We ran DFT (PBEsol) on Al₄NSb₃ (Cmmm) (remark: doubtful: it relaxed to a cell whose proportions differ from the given one's by over 8%) and found that its mean atomic volume is 18.7 Å3/atom.
When Cd2PtZn (P4/mmm) is calculated with DFT (PBEsol), the density of states N(E) averaged over approximately EF ± 0.2 eV is 0.368 states/eV per atom and the ⟨vF⟩ is 9.003 10⁵ m/s.
When Y2GeSiO7 (Cm) (+2% uniaxial strain along [001]) is calculated with DFT (PBEsol), the d_max from Y to its first coordination shell is 2.326 angstrom and the average transverse strain is -0.673 %.
We ran MACE-MPA-0 (machine-learned potential) on cubic GeTiO₃ (remark: without LO-TO splitting) and found that its highest optical phonon frequency at Γ is 521 1/cm.
We ran LDA (VWN) on WSTe (P3m1) (on the lattice of HfSTe) and found that its ⟨vF⟩ is 1.483 10⁵ m/s.
When zirconium germanate (I4̄m2) is calculated with DFT-LDA, the effective mass of electrons is 0.61 m0.
When Bi₃Sb (R3m) (+1% biaxial strain in the (0001) plane) is calculated with DFT (PBEsol), the lowest q = 0 optical phonon frequency ν_opt (minus sign if imaginary) is 48.67 1/cm.
We ran r2SCAN meta-GGA on anti-Ruddlesden-Popper Sr₄P₂O and found that its calculated bandgap energy is 1.55 eV.
We ran DFT-LDA on FeCo₂Si₆ (P3̄m1) (remark: doubtful: it includes the strain energy of another functional's geometry) and found that its formation energy is -0.55 eV per atom.
We ran rigid-ion Morse (force field) on Ruddlesden-Popper Sr₂ZrO₄ (-1.5% biaxial strain in the (001) plane) and found that its mean atomic volume is 15.5 Å3/atom.
We ran EAM (force field) on Co₆PtNi (P4/mmm) (remark: without LO-TO splitting) and found that its highest optical phonon frequency at Γ is 303 1/cm.
When ordered Zr₀.₂₅Hf₀.₇₅Si (Pmm2) is calculated with PW91 (remark: doubtful: it includes the strain energy of another functional's geometry), the formation energy is -0.47 eV per atom.
We ran DFT (PBEsol) on ordered Ta₀.₂₅Nb₀.₇₅As₀.₅P₀.₅ (Cm) (+2% biaxial strain in the (001) plane) (remark: doubtful) and found that its density of states N(E) averaged over approximately EF ± 0.2 eV is 0.163 states/eV per atom.
We ran PET-OMat-S (machine-learned potential) on Ag₂GeWSe₆ (R3) and found that its elastic tensor component C44 is 3.95 GPa.
When ordered InP₀.₅As₀.₅ (Pmm2) (+1.5% biaxial strain in the (001) plane) is calculated with DFT (PBEsol), the mean atomic volume is 27.1 Å3/atom.
We ran DFT (PBE) on ordered Ba₀.₅Ca₀.₅F₂ (P4/mmm) (+1% biaxial strain in the (001) plane) and found that its mean atomic volume is 17.4 Å3/atom.